DFT results

ZrTi3C2Se2 [P3m1], neutral Se interstitial, 32-atom cell, from the pure elements by HSE06 (remark: doubtful: it includes the strain energy of another functional's geometry) → energy of formation 6.18 eV